Simulation summary

r2SCAN+rVV10 run on InAg2SbO6 [Pc, No. 7] finished: V/N = 12.8 A^3/atom
r2SCAN run on SrLaNbO5 [P21/c], no spin finished: E_form = -3.31 eV/atom
HSE06 run on TaCsS4 [P21, No. 4] finished: calculated Eg (direct) = 1.77 eV, density = 4.23 g/cm3, ΔE vs. competing phases = 30 meV atom⁻¹
r2SCAN+rVV10 run on MoSiO5 [P4/n, No. 85] finished: density = 4.11 g/cm3, ΔE vs. competing phases = 30 meV atom⁻¹, cohesive energy = 6.06 eV/atom